* ordered Cs1.25Rb0.75Te [Pm]: WC (remark: doubtful: it includes the strain energy of another functional's geometry) E_mix (ref. Cs2Te and Rb2Te, both Pnma) -0.681 meV/atom
* ordered Cs0.75Rb1.25Te [Pm]: r2SCAN+D3(BJ) (remark: doubtful: it includes the strain energy of another functional's geometry) E_mix (ref. Cs2Te and Rb2Te, both Pnma) 13.76 meV/atom